r²SCAN+rVV10//rev-vdW-DF2 run on N2H4 on (CH3)3CN/Mo(110) at a precoverage of 2.9 (CH3)3CN/nm², 1.75 nm² cell (remark: the same calculation in rev-vdW-DF2 missed its lab check on clean surfaces; the clean surface's cell may differ in width) finished: change in adsorption energy from the clean surface (positive if weaker) = 0.66 eV
rev-vdW-DF2 run on HI on CH2CHCH2/Ru(0001) at a precoverage of 2.9 CH2CHCH2/nm², 1.02 nm² cell (remark: this method missed its lab check on clean surfaces; an adsorbed state may be short-lived) finished: change in adsorption energy from the clean surface (positive if weaker) = -0.01 eV